α-GaAsO4 [P3121]
functional: GGA-PBE
energy of formation: -1.47 eV/atom
experimental value: formation enthalpy = -240.6 kcal/mol (298 K)

Cs4CrPtF12 [R-3m]
functional: r²SCAN
remark: doubtful: it includes the strain energy of another functional's geometry
energy of formation: -2.71 eV/atom

zinc-blende TaN [F-43m]
functional: GGA-PBEsol
energy of formation: -0.82 eV/atom
experimental value: TaN (hexagonal): formation enthalpy = -251 kJ/mol (298 K)

Na2GeWSe6 [R3]
functional: PET-OMat-S (machine-learned potential)
energy of formation: -0.45 eV/atom

K3Ca2Cl7 [I4/mmm]
functional: GGA-PBEsol
energy of formation: -2.20 eV/atom

CaTaNb2O6 [Amm2]
functional: GGA-PBE
energy of formation: -2.28 eV/atom

CoCu2 [C2/m]
functional: MACE-MPA-0 (machine-learned potential)
energy of formation: 0.14 eV/atom

Ge5Si [P-62m]
functional: GGA-PBE
energy of formation: 0.03 eV/atom

BiNb2AsS4 [P-3m1]
functional: GGA-PBEsol
remark: doubtful: it includes the strain energy of another functional's geometry
energy of formation: -0.82 eV/atom

InBNP [P-6m2]
functional: PBE+D3(BJ)
energy of formation: 0.41 eV/atom

Y2Ag2Mn3O10 [I4/mmm]
functional: PBE+U
energy of formation: -2.07 eV/atom

RuB4 [Pnnm]
functional: revTPSS
energy of formation: -0.02 eV/atom

Sc2GaAl3N6 [P-1]
functional: GGA-PBE
energy of formation: -1.13 eV/atom

ordered Si0.5Ge2.5Sb4 [Pm]
functional: PET-MAD-S 1.6 (machine-learned potential)
energy of formation: 0.29 eV/atom

Pd2NiSi6 [I4/mmm]
functional: GGA-PBE
energy of formation: -0.24 eV/atom

ordered PdGe0.5Si0.5 [P21]
functional: DFT-LDA
remark: doubtful: it includes the strain energy of another functional's geometry
energy of formation: -0.40 eV/atom